Simulation summary

* anatase TiO2 (I41/amd) with Cl on 1.56% of the O sites (9.1×10²⁰ cm⁻³), periodic array of neutral dopants, at the undoped r2SCAN lattice, site symmetry m, no spin-orbit coupling: TASK on r2SCAN geometries (remark: not checked against measurements; another form is close in energy, and other methods may prefer it) E_F − E_CBM 0.286 eV
* SiH3SiH2SiH2(ads) on Mo3Si(110) (Si-term., 3.7 PF3/nm² preadsorbed), 1.35 nm² cell: rev-vdW-DF2 (remark: this method missed its lab check on clean surfaces) formation energy relative to SiH4(g) and H2(g) -1.33 eV
* gas-phase reaction TiF4 + CH3SH → Ti(CH3S)F3 + HF: r2SCAN-D4//ωB97X-D3(BJ) (remark: the same calculation in ωB97M-V missed its lab check on activation energies; the saddle lies below the separated products) Δ‡H at 298 K (singlet PES, referenced to separated reactants) 55.3 kJ/mol
* HfZrO4 (hafnium zirconate) (Pc, No. 7), nitrogen-nitrogen pair (N_O–N_O), polar orthorhombic phase, Hf and Zr in alternate (001) planes, charge +3, spin 1/2, on the O site with 2 Hf and 1 Zr at a mean 2.11 Å and the O site with 2 Hf and 2 Zr at a mean 2.19 Å, about C1 symmetry, nucleus: Hf with 6 O at 1.96 to 2.35 Å and 2 N at 2.21 to 2.70 Å, 2.7 Å from the atom with the most spin: HSE06 ∫(ρ↑ − ρ↓) dV over the atom's Voronoi cell 0.031 electrons, N_s↑ − N_s↓ in the atom's PAW sphere 0.002 electrons, PAW-sphere p spin population of the atom 0.004 electrons, atomic d spin population ρ_d (PAW sphere) 0.025 electrons
* argutite (germanium oxide), Co_i migration, path: the lowest for long-range travel along one line, charge +3: PBEsol (remark: a change of spin could lower the barrier; a rival form or path lies close; not checked against measurements) ΔP_min, lowest principal value of the transition-state elastic dipole tensor less the orientational average of the ground-state one (P > 0 for expansion) -19.5 eV, intermediate principal component of the activation elastic dipole, saddle point minus orientation-averaged ground state (positive if it expands the crystal) 5.4 eV, largest eigenvalue of ΔP_ij = P_ij(saddle) − ⟨P_ij(ground state)⟩ averaged over orientations (positive for lattice expansion) 29.2 eV
* Fe_5 cluster on α-cristobalite SiO2(101) with 4.9 single silanols per nm², lowest form found, unreacted with the surface: PBEsol (remark: the same calculation in r2SCAN+rVV10 missed its lab check; rests on an intact structure that is metastable against reacting with the surface) energy gain per atom on clustering of isolated adatoms (positive if clustering is favourable) 2.31 eV, E_f/atom, referenced to the bulk metal 2.58 eV, per-atom atomisation energy of the adsorbed cluster into gas-phase atoms, leaving the clean slab 3.08 eV, binding energy relative to separate adsorbed clusters of 3 and 2 atoms (positive if bound) 3.98 eV
* uncoated hexagonal La2O3 (0001), ordered monolayer of the thiol C12H26S (R-SH → RS* + H*, R = dodecyl, H* on a surface anion), 2.99 molecules per nm², 2 per cell: rev-vdW-DF2 (remark: this kind of calculation missed its lab check; such tilts were far too large; includes a rearrangement of the surface) average angle between the molecular tails and the surface normal 58 degrees
* aqueous conversion of [Zr(C4H2O4)(OH)2(H2O)2] (distorted octahedral, singlet, ligand bound by 2 carboxyl O) to [Zr(C4H3O4)(OH)3(H2O)2] (octahedral, singlet, ligand bound by 1 carboxyl O, protonated at carboxyl O), balanced by liquid water; ligand, in any protonation state: maleate: LC-ωPBE-D3(BJ)/SMD//B3LYP-D4 with no outer waters (remark: not checked against measurements) ΔG°(25 °C) 9.6 kJ/mol
* oxidative attack of HO2⁻ on the Si–Si bond of the SiH2(SiH3)–SiH3 cluster model of Si in water, 4 further explicit waters, etchant at 1 mol/L, multistep oxidation: ωB97M-V/C-PCM//B3LYP-D4 (remark: this method missed its lab check) ΔG(separated reactants → reactant complex) at 25 °C 21.6 kJ/mol, G_rel of the 1st TS (forming Si–O bond, 25 °C, zero at separated reactants) 27.2 kJ/mol, Gibbs free energy of the intermediate (bond intact) relative to the separated reactants at 25 °C 13.2 kJ/mol, second transition-state free energy at 25 °C for silicon–oxygen bond formation with hydrogen transfer and cleavage of the Si–Si and O–O bonds, referenced to infinitely separated reactants 48.3 kJ/mol, relative free energy of the product complex (PC) at 25 °C, with the sum of the isolated reactants set to zero -499.0 kJ/mol
* amorphous In-Ga-O with In:Ga = 1:5, O atom (bonded to 1 In and 2 Ga at 1.84 to 2.23 Å), defect-free, quenched sample 8: r2SCAN with semicore states (remark: such values missed their lab check; a learned potential made the glass) ¹⁷O QCC (C_Q) 6.40 MHz
* a shorted capacitor of polar (Pca21) HfO2 (001) between Mo(110) electrodes, 8 cation planes thick, bcc Mo strained to fit the film, abrupt single-domain model, polarization counted from cubic fluorite, with 1 O added for each outermost cation at its top interface, at the bottom electrode: TASK on r2SCAN+rVV10 geometries (remark: the same calculation in r2SCAN+rVV10 missed its lab check; includes any change in the interface's bonding) electron barrier with polarization pointing away from the electrode minus that with it pointing toward the electrode -0.48 eV
* gas-phase dissociative ionization e⁻ + BMe3(OMe2) → BMe3 + Me2O⁺ + 2 e⁻: CCSD(T)//ωB97X-D3(BJ) (remark: not checked against measurements) thermochemical threshold at 0 K 10.15 eV
* clean (111) surface of iridium, band of the C-H stretch of CH2 bonded to C and Ir (mixed with the antisymmetric C-H stretch of CH3 bonded to C; the higher in wavenumber of 2 such; one mode per cell) at the reacting site after the step ZnEt* → Zn* + Et* (earlier: ZnEt2 dissociates at its bond to Et), 1.0 nm² cell: r2SCAN+rVV10 (remark: noisy force constants; the product may have lower forms) k_∥ (Cartesian, interatomic, along the bond) 28.9 eV/Å², contribution of the assigned motion to the band 59 %
* β-Si3N4 (P63/m), Os on Si's site, charge +2, spin 1, about Cs symmetry, nucleus: Os with 4 N at 1.81 to 1.89 Å, part of the defect and with the most spin: HSE06 (remark: transition-metal guests' couplings missed their lab check; the ground state is unsure; much of the isotropic part may be the PAW potential's error; the PAW potential made test molecules' isotropic parts too large; the orbital term is left out, and may be large; the isotropic part lacks core polarization; in a test radical the isotropic part was over 25% off the all-electron value) smallest-magnitude principal value of the ¹⁸⁹Os hyperfine tensor -207 MHz, ¹⁸⁹Os A-tensor principal component (middle by magnitude) -244 MHz, ¹⁸⁹Os HFC tensor eigenvalue with the largest absolute value -291 MHz
* non-crystalline In–Ga–Zn oxide with [In]:[Ga]:[Zn] = 3:2:1, O atom (bonded to 1 In and 2 Ga; 3.02 Å from the defect) at interstitial H (charge +1; as a hydroxyl; nearest metals Ga at 2.5 Å, In at 2.6 Å, In at 2.8 Å, In at 3.1 Å and In at 3.3 Å): HSE06 on r2SCAN geometries (remark: such values missed their lab check; a learned potential made the glass) ¹⁷O QCC (C_Q) 5.35 MHz
* a Ge dangling bond (backed by two Ge and one O) near the interface of Al2O3 on Ge(001), 0.9 Å into the Ge from interface 1, the upper (001) face of Ge against Al2O3, total charge -1, reaction: Ge-H + H in a bond of the channel → bare Ge + H2: r2SCAN + harmonic transition-state theory (remark: one path at one site in one model; the reactants have a lower arrangement; only H's modes are counted; no tunnelling; not checked against measurements) forward H/D kinetic isotope effect at 125 °C 2.3, forward H/D kinetic isotope effect at 400 °C 1.8
* rearranged form of bare monoclinic HfO2(001), then modified (O replaced by 2 F: 5.7 per nm²), recoil ejection of HfF4 from the surface, kick along the outward normal to the group HfF4 as a whole with ligands that it shared with its neighbours, which has 3 Hf-O and 3 F-Hf bonds to the surface and whose Hf lies 1.69 Å below the highest atom, 1.06 nm² cell at 0 K: HSE06 on r2SCAN geometries (remark: not checked against measurements) energy to remove a neutral HfF4 fragment to infinity without any relaxation 10.28 eV
* gas-phase ion-pair formation e⁻ + Pt(CO)3(NMe3) → Pt(CO)2(NMe3)⁻ (as loosely held pieces) + CO⁺ + e⁻: B2GP-PLYP-D3(BJ)//ωB97X-D3(BJ) (remark: not checked against measurements) thermochemical threshold at 0 K 14.42 eV
* the second transition state in the aqueous cleavage of the Ge-N bond of Ge(OH)3-NHGeH3 (a cluster model of germanium oxynitride) by water, 3 further explicit waters, in pure water, associative path; at this point: Ge-N breaks: ωB97M-V/SMD//B3LYP-D4 Wiberg bond order between the central Ge and the leaving N 0.05, central Ge atomic charge (IAO) 1.77 e, leaving-nitrogen IAO charge -0.96 e
* In-doped diamond (Fd-3m) with [In] = 5.5×10²¹ cm⁻³ (3.12 at.% on C sites), periodic array of neutral dopants, at the undoped r2SCAN lattice, no spin-orbit coupling: TASK on r2SCAN geometries (remark: not checked against measurements) calculated E_C − E_V of the undoped host 4.302 eV
* interstitial O near the interface of SiO2 on Si3N4, 1.4 Å into the amorphous Si3N4 from interface 2, bonded to 2 Si at charge +2, bonded to 2 Si at charge -2: HSE06 (remark: one site in one model; a metastable level; its depth differs with its charge; this method missed its lab check) Fermi level above the amorphous Si3N4 VBM at which charge states 0 and -1 have equal formation energy 2.29 eV, trap depth below the conduction band of amorphous Si3N4, 0/-1 transition 2.16 eV, Fermi level above the amorphous SiO2 VBM at which charge states 0 and -1 have equal formation energy 4.62 eV, trap depth below the conduction band of amorphous SiO2, 0/-1 transition 2.86 eV
* GaN(0001) under −1.5% lateral strain with an adlayer of hydrogen outside the reaction site, reaction NH3(g) + CH3* → NH2* + CH4(g) (exchange with a surface group; the molecule's H atom bonds to the surface group's C atom, and the rest of the molecule stays on the surface) at a surface Ga atom, H on three top atoms in four, a neighbouring Ga bears H, 1.02 nm² cell: HSE06-D3(BJ)//r2SCAN+rVV10 (remark: not checked against measurements; includes a rearrangement after desorption) energy required to desorb the gaseous product -0.13 eV
* wurtzite-type ZnO containing Ce at 4.17% of cation sites and charge-balancing cation vacancies at 4.17% of cation sites, stress-free, one quasi-random Zn44Ce2O48 cell, uniform polarization reversal through the layered hexagonal structure: r2SCAN (remark: the same calculation in r2SCAN+rVV10 missed its lab check; includes an atom's hop to another site; real films switch at far lower fields) ideal coercive field from the steepest point of the switching energy profile, forward 18.3 MV/cm, backward-switching intrinsic E_c, from the steepest gradient of the energy–polarization path 17.9 MV/cm
* amorphous Ga-Zn-O with Ga:Zn = 1:2, O atom (bonded to 1 Ga and 2 Zn at 1.79 to 1.96 Å) (the higher in coupling of 2 such), defect-free, quenched sample 6: LAK on r2SCAN geometries (remark: such values missed their lab check; a learned potential made the glass) ¹⁷O QCC (C_Q) 4.68 MHz
* short-circuited capacitor of tetragonal P4mm PbZr0.5Ti0.5O3(001) with TiN(001) electrodes, 17 cation planes thick, ending in (Zr,Ti)O2, ordered alloy, rock-salt TiN strained to fit the film, abrupt single-domain model, planes counted from the interface that the polarization points away from: r2SCAN+rVV10 (remark: not checked against measurements; the electrode is strained by up to 5.5%) out-of-plane polar cation–anion displacement in cation layer 7 0.34 Å, out-of-plane polar cation–anion displacement in cation layer 8 0.45 Å, out-of-plane polar cation–anion displacement in cation layer 9 0.34 Å, out-of-plane polar cation–anion displacement in cation layer 10 0.45 Å, out-of-plane polar cation–anion displacement in cation layer 11 0.33 Å, out-of-plane polar cation–anion displacement in cation layer 12 0.44 Å
* m-phase HfO2 (P21/c) containing aluminum at 6.25% and molybdenum at 3.12% of all cations, stress-free, one quasi-random Hf29Al2MoO64 cell: r2SCAN+rVV10 crystallographic density 9.717 g/cm3, effective polar phonon frequency 342 cm-1
* amorphous In-Zn-O with In:Zn = 1:1, Zn atom (bonded to 4 O at 1.97 to 2.02 Å), defect-free, quenched sample 6: r2SCAN with semicore states (remark: such values missed their lab check; a learned potential made the glass) QCC C_Q for Zn-67 -9.2 MHz
* Co on Pd's site in free-standing monolayer PdS2 (pentagonal): HSE06 (remark: a hybrid suits the metal reservoir poorly; not checked against measurements) formation energy when neutral (from hcp Co and fcc Pd) 0.22 eV
* cubic intermetallic Mo3Al (Pm-3n, No. 223), tantalum diffusing by the vacancy mechanism, on Mo's site, paired with a vacancy of Mo: r2SCAN Bader atomic charge of tantalum in the transition-state configuration 0.42 e, magnetic moment of Ta at the transition state 0 μ_B, V_rel (saddle point) 0.9 Å³, minimum Ta-Mo distance at the transition state 2.57 Å, minimum Ta-Al distance at the transition state 2.79 Å
* elementary step SiH2Cl2* → SiH2Cl* + Cl* on CoSi2(111) (Si termination) with PF3 pre-adsorbed at 1.8 per nm², 1.12 nm² cell: harmonic transition-state theory on rev-vdW-DF2 (remark: this method missed its lab check on clean surfaces' barriers) log10(k_f/s⁻¹) at 200 °C 4.5, log10(k_f/s⁻¹) at 300 °C 5.8, log10(k_f/s⁻¹) at 400 °C 6.7, log10 of the reverse rate coefficient in s⁻¹ per surface site at 300 °C, for unit coverages of the reacting species 1.3, log10 of the reactive sticking coefficient at 300 °C, neglecting site blocking by the layer -6.5
* hydroxylated α-Al2O3(0001), with 15.3 bridging OH per nm², C atom (in C2H5Al; bonded to 2 H, C and Al) of the adsorbed product of the step O-H* + O-AlEt2* → (O)2AlEt* + C2H6 (earlier: AlEt3 monomer binds at O-H and loses Et as C2H6), coverage 0.73 per nm²: r2SCAN ΔSCF on r2SCAN+rVV10 geometries (remark: not checked against measurements; the product may have lower forms) C 1s BE shift from C bound to 2 H, C and Al in gas-phase TEAl -1.56 eV, initial-state effect on the C 1s BE shift, referenced to C with 2 H, C and Al neighbours in gas-phase triethylaluminium -0.94 eV
* a shorted capacitor of polar (Pca21) Hf0.5Zr0.5O2 (001) between RuAl(110) electrodes, 8 cation planes thick, ordered alloy, CsCl-type RuAl strained to fit the film, abrupt single-domain model, polarization counted from cubic fluorite, with 1/2 O added and 1/2 H added for each outermost cation at its top interface, polarized toward the top interface, at the interface that the polarization points toward: r2SCAN+rVV10 (remark: not checked against measurements) areal density of Zr(film)–Al(electrode) contacts 5.0 per nm², minimum d(Zr–Al) across the interface (film Zr, electrode Al) 3.08 Å, avg. contact length, film Zr to electrode Al 3.12 Å